{"formula": "CsTlLi2Sn2S4", "sg": "Cm, no. 8", "xc": "PBEsol", "lowest optical phonon at the zone centre (negative if imaginary) [cm⁻¹]": 18.09}
{"formula": "ordered Al0.75Ga0.25P0.25As0.25Sb0.5", "sg": "Amm2, no. 38", "xc": "r2SCAN", "lowest optical phonon at the zone centre (negative if imaginary) [cm⁻¹]": 57.65}
{"formula": "W4CuAgAl6", "sg": "C2/m", "xc": "r2SCAN", "lowest optical phonon at the zone centre (negative if imaginary) [cm⁻¹]": 11.09}
{"formula": "Ag3NbS2TeSe", "sg": "Cm, no. 8", "case": "+2% biaxial strain in the (001) plane", "xc": "PBEsol", "lowest optical phonon at the zone centre (negative if imaginary) [cm⁻¹]": 45.81, "mean electronic relative permittivity": 6.079, "long-wavelength refractive index (mean over directions)": 2.466}
{"formula": "Rh2Cu3", "sg": "R-3m, no. 166", "case": "+1.5% biaxial strain in the (0001) plane, other dimensions held", "xc": "r2SCAN", "lowest optical phonon at the zone centre (negative if imaginary) [cm⁻¹]": 68.81}
{"formula": "ordered In0.75Ga0.25As0.75Sb0.25", "sg": "Pm, no. 6", "case": "on the lattice of In3GaP3Sb", "xc": "PBEsol", "lowest optical phonon at the zone centre (negative if imaginary) [cm⁻¹]": 10.88}
{"formula": "Ti5Ag", "sg": "Cmmm, no. 65", "xc": "PBEsol", "lowest optical phonon at the zone centre (negative if imaginary) [cm⁻¹]": 109.5}
{"formula": "PtAgCu6", "sg": "P4/mmm, no. 123", "xc": "MACE-MPA-0 (machine-learned potential)", "lowest optical phonon at the zone centre (negative if imaginary) [cm⁻¹]": 90.81}